1. Ba4PBiS in I4mm, no. 107, pressure: 1 GPa: r²SCAN cell volume per atom 40 Å³ per atom
2. Cr2AgScO8 in I-4m2, no. 119, pressure: 8 GPa: HSE06 theoretical minimum direct band gap 1.596 eV, harmonic mean of the directional hole effective masses 1.917 m0
3. C10H14O4Pt in P-1, no. 2, (001) in-plane biaxial strain of -0.8%: rVV10 (remark: doubtful) harmonic mean of the directional hole effective masses 2.274 m0
4. Sc2CdSiO6 in R3, no. 146: MACE-MPA-0 (machine-learned potential) (remark: without LO-TO splitting) highest optical phonon frequency at Γ 722 cm⁻¹
5. YLaO2Te in I4mm, no. 107, (001) in-plane biaxial strain of -1.6%: r²SCAN electron band mass 4.03 m0
6. C10H16N2O2 in P-1, no. 2: HSE06+D3(BJ) theoretical minimum direct band gap 4.231 eV
7. Sc4Ir3RhPt4Zn4 in P-43m: r²SCAN formation energy per atom -0.9 eV/atom
8. ordered W0.5Mo0.5S1.5Se0.5, nanosheet, -1% in-plane uniaxial strain perpendicular to the shortest lattice vector: mTASK harmonic mean of the directional hole effective masses 0.445 m0